silver manganese gallium selenide (Ag$_2$MnGaSe$_4$) (Aem2, #39) by TM (remark: doubtful: it includes the strain energy of another functional's geometry) -> ΔH$_f$ -0.2 eV atom⁻¹
barium strontium iron oxide (Ba$_3$SrFe$_2$O$_6$) (C2, #5) by GGA-PBEsol -> ΔH$_f$ -2.2 eV atom⁻¹
copper cadmium oxide (Cu$_2$CdO$_4$) (I4$_1$/a, #88) by r²SCAN -> ΔH$_f$ -0.9 eV atom⁻¹
HfTi$_7$N$_8$O$_4$ (Imm2, #44) by HSE -> ΔH$_f$ -2.1 eV atom⁻¹
cesium palladium telluride (Cs$_2$PdTe$_2$) (Immm, #71) by LDA (remark: doubtful: it includes the strain energy of another functional's geometry) -> ΔH$_f$ -0.9 eV atom⁻¹
scandium tin hydride (ScSnH$_5$) (Immm, #71) by RPA@r2SCAN -> ΔH$_f$ 0.2 eV atom⁻¹
Zr4GaSi (I422) by optPBE-vdW -> ΔH$_f$ -0.6 eV atom⁻¹
LiRuSi$_2$O$_6$ (R3, #146) by SOGGA -> ΔH$_f$ -2.0 eV atom⁻¹